First-principles data

compound & space group & case & theory & remark & result \\
\hline
Al1 As7 Ga7 Sb1 & R3m, no. 160 & neutral point defect Sb_As (site 3 of 7), 48-atom cell, μi = μi(pure element) & mBEEF & doubtful: it includes the strain energy of another functional's geometry & E_f 0.90 eV \\
TiNb2Mn3 & P4/mmm & - & PET-OMat-S (machine-learned potential) & - & frequency of the lowest Γ-point optical mode (negative values denote imaginary frequencies) 95.45 cm⁻¹ \\
Cu1 Se4 Ta4 Te4 & I-4m2, no. 119 & point defect W_Ta, site fraction 1/8 & DFT-PBEsol & - & substitution energy E_sub 0.67 eV \\
Ag8 In3 & C2/m, no. 12 & (110) surface plane, d_slab = 3.7 Å & DFT (LDA) & - & work function Φ 4.46 eV \\
HfNi6Ga6 & C2/m & Ge substituting for Ga (site 3 of 3), 1 in 12 & DFT-PBEsol & - & electronic density of states near the Fermi level (within about 0.4 eV) 0.609 states/eV per atom \\
MgSc2Zn & P4mm & (110) surface, 8.9 Å film & DFT-PBEsol & - & work function Φ 3.33 eV \\
Cu1 Pt2 Y1 & I4/mmm, no. 139 & point defect Ta_Y, site fraction 1/8 & DFT-HSE06 & doubtful & substitution energy E_sub 0.82 eV \\
palmierite-type Ba3Nb2O8 & R-3m & S substituting for O (5-fold site), 3.12% S & optB88-vdW & - & calculated largest spacing between adjacent energy levels near the Fermi level 3.991 eV; calculated gap between the highest occupied and lowest unoccupied levels 3.991 eV \\
TiTa4Mo5 & P4/mmm & (110) surface, 9.0 Å film & BEEF-vdW & - & electronic density of states near the Fermi level (within about 0.2 eV) 0.947 states/eV per atom \\
Ge1 Mg2 N4 Si1 & I-4, no. 82 & - & DFT-HSE06 & - & a 6.550 Å; lattice constant b 8.254 Å; unit cell dimension c 4.632 Å; mass per unit volume 3.852 g cm⁻³; mean NN distance 1.848 Å; Si–neighbour distance averaged over the 4 closest atoms 1.750 Å \\
C2 Mo1 Ta2 V1 & P3m1, no. 156 & - & HISS & - & electronic density of states near the Fermi level (within about 0.4 eV) 0.325 states/eV per atom \\
Cu2 In1 Sc2 & P4/mbm, no. 127 & (101) surface plane, d_slab = 12.3 Å & DFT-HSE06 & - & calculated band gap Eg 0.00 eV \\
Si3 Y5 & I4/mcm, no. 140 & neutral point defect V_Y (8-fold site), 32-atom supercell & r2SCAN+D3(BJ) & - & electronic density of states near the Fermi level (within about 0.4 eV) 0.835 states/eV per atom \\
CdSn3Se4 & R-3m & (10-10) surface, 4.8 Å film & HISS & doubtful: the cells may differ in a second way, such as a distortion that only some of them made, so their differences needn't come from the stated change & ionization energy 4.72 eV \\
Mo1 Nb1 Ti1 & P3m1, no. 156 & (11-20) surface plane, d_slab = 4.5 Å & DFT-r2SCAN & - & work function Φ 4.41 eV \\
Ge1 Sb4 Sn1 Te8 & C2/m, no. 12 & 2D sheet, 1 ML & DFT-r2SCAN & - & effective mass of electrons 0.10 m_0 \\
Ir1 Sr2 Zn1 & R3m, no. 160 & (11-20) surface plane, d_slab = 10.8 Å & vdW-DF & - & work function Φ 2.00 eV \\
Pb2Sn4S3Se3 & P2/m & In substituting for Sn (site 1 of 2), 1 in 8 & rev-vdW-DF2 & - & calculated gap between the highest occupied and lowest unoccupied levels 0.000 eV \\
Se3 Sn2 & R-3m, no. 166 & 2D sheet, 3 monolayers & DFT-r2SCAN & - & work function Φ 5.04 eV \\
As1 In2 La5 & I4/mcm, no. 140 & - & DFT-HSE06 & - & electronic density of states near the Fermi level (within about 0.4 eV) 0.725 states/eV per atom \\
Cl2 I1 Na1 & R-3m, no. 166 & - & DFT-r2SCAN & - & calculated largest spacing between adjacent energy levels near the Fermi level 1.564 eV; calculated gap between the highest occupied and lowest unoccupied levels 1.564 eV \\
Al6 Au3 Hf2 Ni2 Pt1 Zr4 & Cm, no. 8 & - & SevenNet-l3i5 (machine-learned potential) & - & Voigt–Reuss–Hill shear modulus 29.41 GPa; Young's modulus (Voigt–Reuss–Hill average) 82.05 GPa; ω_max(Γ) of the simulation cell 299.7 cm⁻¹; formation energy referenced to the Amm2 phases of HfZr2Pt2NiAl3 and HfZr2Au2NiAl3 4.248 meV/atom; Poisson's ratio (Hill) 0.395; speed of sound (longitudinal, polycrystalline) 4.277 km/s \\
Mo3 Nb2 Ta1 & Amm2, no. 38 & - & PET-OMAD-S (machine-learned potential) & without LO-TO splitting & highest optical phonon frequency at Γ 245 cm⁻¹ \\
C3 Hf1 Zr2 & P-3m1, no. 164 & (10-10) surface plane, d_slab = 8.5 Å & r2SCAN+rVV10+SOC & - & electronic density of states near the Fermi level (within about 0.2 eV) 0.534 states/eV per atom \\
Co1 Ir4 & I4/m, no. 87 & (110) surface plane, d_slab = 8.4 Å & PBEsol+SOC & - & work function Φ 5.21 eV \\
CuBC4N4 & P-43m & Ga substituting for N, 1 in 16 & r2SCAN+D3(BJ)-ATM & - & calculated largest spacing between adjacent energy levels near the Fermi level 1.772 eV; calculated gap between the highest occupied and lowest unoccupied levels 1.772 eV \\
Y3Cu2Ga9 & C2/m & - & DFT (LDA) & - & electronic density of states near the Fermi level (within about 0.4 eV) 0.344 states/eV per atom \\
Ag4Cu & C2/c & (001) surface, 4.6 Å film & DFT (LDA) & doubtful & electronic density of states near the Fermi level (within about 0.2 eV) 0.264 states/eV per atom \\
Rb3LaCl6 & R-3 & neutral La-on-Rb antisite (site 2 of 2), 30-atom cell & HSE12s & - & calculated largest spacing between adjacent energy levels near the Fermi level 5.833 eV; calculated gap between the highest occupied and lowest unoccupied levels 0.781 eV \\
MgPb3Sn2Te6 & P-1 & neutral Sn-on-Te antisite (next to 2 Mg, 3 Pb and 1 Sn), 36-atom cell & DFT-HSE06 & - & calculated largest spacing between adjacent energy levels near the Fermi level 0.628 eV; calculated gap between the highest occupied and lowest unoccupied levels 0.000 eV \\
Ti3FeRu5Si3 & Imm2 & - & SevenNet-l3i5 (machine-learned potential) & - & ΔEf -0.85 eV/atom \\
Ag2 Mg1 Se4 Sn1 & I-4, no. 82 & point defect Cd_Ag (site 2 of 2), site fraction 1/8 & r2SCAN+SOC & doubtful: it includes the strain energy of another functional's geometry & substitution energy E_sub -0.22 eV \\